Simulation summary

## PbGeO3 (space group Pm-3m)
r2SCAN meta-GGA results
mean electron effective mass: 0.18 m_e

## orthorhombic Mn<sub>2</sub>O(PO<sub>4</sub>)<sub>2</sub> (space group Pnma)
r2SCAN+U results
mean electron effective mass: 2.70 m_e

## monoclinic PuB<sub>4</sub>O<sub>8</sub> (space group C2/c)
r2SCAN meta-GGA results
mean electron effective mass: 30.00 m_e

## half-Heusler HfPtGe (space group F-43m)
r2SCAN meta-GGA results
mean electron effective mass: 0.98 m_e

## Tl4Y3NpS8 (space group R-3m)
r2SCAN+rVV10 results
mean electron effective mass: 0.98 m_e

## trigonal CsSmMo<sub>2</sub>O<sub>8</sub> (space group P-3m1)
r2SCAN meta-GGA results
mean electron effective mass: 1.50 m_e

## TbOI (space group P4/nmm)
r2SCAN+rVV10 results
mean electron effective mass: 1.60 m_e

## monoclinic K<sub>3</sub>ScNp<sub>2</sub>Te<sub>6</sub> (space group C2/m)
r2SCAN+rVV10 results
mean electron effective mass: 0.69 m_e

## rhombohedral MgHPO<sub>3</sub>·6H<sub>2</sub>O (space group R3)
r2SCAN+rVV10 results
mean electron effective mass: 0.77 m_e

## Ba3SrSn2 (space group Ibam)
r2SCAN meta-GGA results
mean electron effective mass: 0.18 m_e

## CaNb2O3(PO4)2 (space group C2/c)
r2SCAN meta-GGA results
mean electron effective mass: 1.90 m_e

## YbCrTeO6 (space group #163)
r2SCAN+U results
mean electron effective mass: 39.00 m_e

## triclinic C<sub>26</sub>H<sub>26</sub>Br<sub>2</sub>N<sub>4</sub>O<sub>2</sub> (space group P-1)
r2SCAN+rVV10 results
mean electron effective mass: 2.40 m_e

## tetragonal TlAgI<sub>2</sub> (space group I4/mcm)
r2SCAN+rVV10 results
mean electron effective mass: 0.45 m_e

## tetragonal CsCd<sub>4</sub>As<sub>3</sub> (space group P4/mmm)
r2SCAN+rVV10 results
mean electron effective mass: 0.16 m_e

## Ba2RhPaO6 (space group Fm-3m)
r2SCAN meta-GGA results
mean electron effective mass: 50.00 m_e

## monoclinic La<sub>2</sub>YScS<sub>6</sub> (space group P2<sub>1</sub>/c)
r2SCAN meta-GGA results
mean electron effective mass: 1.50 m_e

## cubic Ba<sub>2</sub>YIrO<sub>6</sub> (space group Fm-3m)
HSE06 hybrid DFT results
mean electron effective mass: 1.10 m_e

## monoclinic Mg<sub>2</sub>TaPt<sub>3</sub>Sb<sub>3</sub> (space group Cc)
r2SCAN meta-GGA results
mean electron effective mass: 0.27 m_e

## SrAmTiO4 (space group I4mm)
r2SCAN+U results
mean electron effective mass: 2.00 m_e

## monoclinic Cs<sub>2</sub>U<sub>3</sub>TaO<sub>12</sub> (space group C2/m)
r2SCAN+U results
mean electron effective mass: 36.00 m_e

## ZrPN3 (space group C2/c)
r2SCAN meta-GGA results
mean electron effective mass: 0.92 m_e

## rhombohedral Pr<sub>2</sub>H<sub>4</sub>S (space group R-3m)
r2SCAN meta-GGA results
mean electron effective mass: 0.52 m_e

## monoclinic C<sub>16</sub>H<sub>16</sub>Br<sub>2</sub>O<sub>4</sub>S<sub>2</sub> (space group C2/c)
r2SCAN+rVV10 results
mean electron effective mass: 9.70 m_e